Simulation summary

Within rev-vdW-DF2, Si2Cl6 on Si-terminated NiSi2(111) with 5.2 preadsorbed CH2CHCH2 per nm² (slab area 1.15 × 10⁻¹⁴ cm² per cell) (remark: the surface itself rearranges; the layer has a lower arrangement that the search missed; the search may have missed a lower arrangement of the layer) is found to have a net Bader charge of the adsorbate of -0.01 e, a ΔWF on adsorption of 0.00 eV and a highest-frequency harmonic mode of the adsorbate of 584 cm-1.
Within PBE0-D3(BJ) on r2SCAN+rVV10 geometries, the reaction In-O + NH3 → In-NH2 + H-O of one molecule with one In-O bond in amorphous-phase InGaZnO4 (one representative scissile bond (2.14 Å), attacked In centre bound to 6 O, leaving-group O bound to 1 Ga and 2 In at 120° and 131° to the scissile bond) (remark: a learned potential made the glass) is found to have a calculated Γ-point band gap of the cell before the molecule is introduced of 3.34 eV, a calculated band gap E_g of the simulation cell (Γ point, pre-reactive complex) of 3.30 eV, a calculated supercell bandgap at the Γ point in the transition state of 3.38 eV and a calculated E_g(Γ) of the product cell of 3.43 eV.
Within TASK, a silicon vacancy near the interface of SiO2 with the (001) surface of relaxed Si0.5Ge0.5 (1.8 Å into the Si0.5Ge0.5 from interface 2, at a site bonded to 1 Ge + 1 O + 2 Si) (remark: one site in one model; not converged with the cell's size; the same calculation in HSE06 missed its lab check) is found to have an effective correlation energy U_eff at charge state -1 of 0.54 eV.
A loss peak (mostly the scissor of NH2 bonded to two Mo) in the infrared difference spectrum (after less before, reacting groups only, field normal to the surface, 20 cm-1 line width) of the step NH2* → NH* + H* (earlier: NH2 is adsorbed alone) on Mo(110) with no preadsorbed species (computational cell 1.1 nm² in area) was studied in r2SCAN+rVV10 (remark: such values missed their lab check in r2SCAN+rVV10; the product may have lower forms), where its ν̃_harm equals 1541 cm-1.
Within RPBE//rev-vdW-DF2, the reaction chd* → cyclo[CH2CHCHCHCHCH]* + H* on Ru(0001) precovered with 1.9 chd per nm² (1.59 nm² cell, chd: 1,3-cyclohexadiene) (remark: the reactant is unbound in this method, so this means little) is found to have an E_TS − E_IS, with the adsorbed reactant as initial state of 0.16 eV.
cubic BN (F-43m) with Sn on 6.25% of the B sites (5.3×10²¹ cm⁻³) (periodic array of neutral dopants, at the undoped r2SCAN lattice, site symmetry -43m) was studied in r2SCAN (remark: not checked against measurements), where its average Sn nearest-neighbor distance equals 1.887 Å, its Sn off-center displacement equals 0.00 Å and its mean bond distance between the atom to be replaced and its first neighbours in the perfect host crystal equals 1.563 Å.
Within BEEF-vdW on rev-vdW-DF2 geometries, an ordered monolayer of the thiol C18H38S (R-SH → RS* + ½ H2, R = octadecyl) on bare (0001)-oriented rhenium surface (4.36 molecules/nm², 2 per cell) (remark: not checked against measurements) is found to have an energy of reaction per attached molecule starting from the unfunctionalised substrate and the gas (negative if downhill) of -2.81 eV and a Φ_bare of 5.23 eV.
Within r2SCAN, interstitial Zn at the Al core of the 30° Shockley partial in AlP [No. 216] (Burgers vector 1/6⟨112⟩, line along ⟨110⟩, glide plane (111), core structure: glide set, with its core atoms paired along the line, one defect per 15.5 Å of line) (remark: this method missed its lab check in Si; includes the potential of a charged line, which depends on the cell) is found to have a binding energy to the dislocation in charge state +2 (positive = attractive) of 1.16 eV and a binding energy to the dislocation in charge state +1 (positive = attractive) of 1.32 eV.